## hexagonal In<sub>2</sub>AlAs<sub>3</sub>(10-10) surface [P6<sub>3</sub>mc, #186], film thickness 7.3 Å
PET-OMat-S (machine-learned potential) results
γ<sub>surf</sub>: 0.43 J/m²

## monoclinic TaNbN(001) surface [P2<sub>1</sub>/m, #11], film thickness 10.8 Å
LDA results
remark: doubtful: it includes the strain energy of another functional's geometry
γ<sub>surf</sub>: 3.30 J/m²